Computed values

When a HgPt(1 1 0) slab in #123 (12.6 Å thick) is calculated with HSE06, the WF is 4.6 eV. We ran HISS on a La₃Sb(1 1 1) slab in #221 (8.5 Å thick) and found that its WF is 2.9 eV. When a RhFeTi₄(1 1 0) slab in #123 (6.4 Å thick) is calculated with vdW-DF2, the WF is 4.3 eV. We ran HSE06 on a ZnRh₂Mo(1 1 0) slab in #123 (5.9 Å thick) (remark: doubtful: the k-mesh, or the interpolation on it, may be too coarse) and found that its WF is 4.6 eV. When a Ti₅O₂(0 0 1) slab in #15 (10.7 Å thick) is calculated with r²SCAN, the WF is 3.0 eV. We ran MS-B86bl on an Al₄Cu₂Fe(0001) slab in #166 (6.6 Å thick) and found that its WF is 4.4 eV. When a Sn₄Au₂Ni(1 1 0) slab in #12 (7.7 Å thick) is calculated with HSE12s, the WF is 4.4 eV. When an AuCu3-type GaPu₃(1 1 1) slab (7.7 Å thick) is calculated with LDA (remark: not the ground state), the WF is 3.6 eV. When a GaMoO₄(1 1 0) slab in #109 (9.2 Å thick) is calculated with PBEsol, the WF is 5.2 eV. When an ordered Ga₀.₄Al₀.₆(10-11) slab in #166 (7.5 Å thick) is calculated with r²SCAN, the WF is 4.3 eV. When a (010)-oriented film of CuHf₂Ge (roughly 8 angstroms thick, using the ordered phase's crystallographic axes, outermost copper atoms replaced by zinc) is calculated with r²SCAN, the WF is 4.2 eV. We ran r²SCAN on a (110) film of SrSc4Zn5 (about 7 Å thick (on the ordered crystal's own axes)) and found that its WF is 3.6 eV. We ran r²SCAN on a SnAuBa(1 0 0) slab in #44 (7.4 Å thick) and found that its WF is 3.0 eV. When a (110)-oriented film of AgAuMg₂ (ca. 9 Å thick, outermost silver exchanged for cadmium) is calculated with PBEsol+SOC (remark: doubtful: the k-mesh, or the interpolation on it, may be too coarse), the WF is 4.1 eV. We ran BLYP on an Ag₂V₃(1 1 0) slab in #139 (4.2 Å thick) and found that its WF is 3.8 eV. When a Hg₂Rb₄O(0 1 0) slab in #12 (10.6 Å thick) is calculated with r²SCAN+D3(BJ)-ATM, the WF is 1.9 eV. When the (001) surface of BaPd4B in Pnma (17.9 Å film) is calculated with v2-sregTM, the WF is 3.0 eV. When an AuTaHf(1 0 0) slab in #129 (8.6 Å thick) is calculated with mBEEF, the WF is 3.8 eV. We ran HSE03 on the (100) surface of FeIr2Rh in I4/mmm (7.6 Å film) and found that its WF is 4.7 eV. When a Rh₂YB₂C(1 0 0) slab in #139 (7.5 Å thick) is calculated with PBEsol, the WF is 4.5 eV. When the (11-20) surface of Ni2Sn in P63/mmc (8.5 Å film) is calculated with PBEsol, the WF is 4.7 eV. When an Al₄NiPtRu₂(1 1 0) slab in #99 (4.3 Å thick) is calculated with r²SCAN, the WF is 4.9 eV. When the (111) surface of PuRh3 in Pm-3m (9.1 Å film) is calculated with SOGGA, the WF is 4.0 eV. We ran r²SCAN on the (110) surface of Co4Zn in I4/m (11.8 Å film) and found that its WF is 4.4 eV. We ran LDA on an AlSc₄Mg₃(1 1 0) slab in #123 (4.9 Å thick) and found that its WF is 3.3 eV. When the (11-20) surface of La2SbSe in R-3m (8.9 Å film) is calculated with TM, the WF is 3.1 eV. We ran r²SCAN+SOC on a ZnPt₅Ta₄(1 0 1) slab in #123 (8.3 Å thick) and found that its WF is 4.5 eV. When an AlZr₂C(11-20) slab in #166 (9.9 Å thick) is calculated with r²SCAN, the WF is 3.0 eV. We ran PBEsol on a (101) film of LaPd4In2 (about 9 Å thick (on the ordered crystal's own axes)) and found that its WF is 4.5 eV. When an AgAuZr₂(1 1 0) slab in #123 (8.6 Å thick) is calculated with PBEsol, the WF is 3.8 eV. When the (100) surface of Zr2TaGe2 in P4/mbm (10.4 Å film) is calculated with MS-PBEl, the WF is 3.7 eV. When a ruthenium trioxide(11-20) slab in #182 (9.4 Å thick) is calculated with r²SCAN, the WF is 6.8 eV.